Calculated properties

compound; symmetry; system; functional; remark; result
Heusler Co2GeMn; -; +1.6% (001) biaxial strain, out-of-plane dimension fixed; PET-OMat-S (machine-learned potential); -; "strain-induced change in total energy 7.864 meV per atom; average of the two in-plane principal stresses (tension taken as positive) 6.418 GPa"
wurtzite-kesterite Ag2S4SiZn; -; +3% [010] uniaxial strain, lateral dimensions fixed; PET-OMAD-S (machine-learned potential); -; "strain-induced change in total energy 5.261 meV per atom; uniaxial tensile stress (negative in compression) 2.741 GPa"
Pt2Al; Pmma; -1% biaxial strain in the (100) plane; MEAM (force field); -; "strain-induced change in total energy 3.183 meV per atom; average of the two in-plane principal stresses (tension taken as positive) -3.520 GPa"
wurtzstannite CZTS; -; under biaxial strain of -1.2% in the (010) plane; GGA-PBEsol; -; "strain-induced change in total energy 2.556 meV per atom; average of the two in-plane principal stresses (tension taken as positive) -1.635 GPa"
GeSi13; Cm, monoclinic; +1.6% axial strain in the [010] direction; Tersoff (force field); -; "strain-induced change in total energy 2.234 meV per atom; uniaxial tensile stress (negative in compression) 2.228 GPa"
NbCo2; P63/mmc; -3% biaxial strain in the (10-10) plane; HSE; doubtful: the reference from which the result counts may be unsound; "strain-induced change in total energy -8.009 meV per atom; average of the two in-plane principal stresses (tension taken as positive) -3.043 GPa"
Y2AuPd3; P4mm; +1.5% uniaxial strain along [100], other dimensions held; HSE; -; "strain-induced change in total energy 1.753 meV per atom; uniaxial tensile stress (negative in compression) 1.861 GPa"
CSi5Sn2; I-4, tetragonal; under biaxial strain of +3.6% in the (001) plane; r²SCAN; -; "strain-induced change in total energy 23.44 meV per atom; average of the two in-plane principal stresses (tension taken as positive) 4.999 GPa"